Calculated properties

HfNb2Co9 (R-3m) by r²SCAN => N(EF) 1.10 per eV per atom
MoTa2Sr3O9 (P-3m1, #164) by r²SCAN+U => N(EF) 0.12 per eV per atom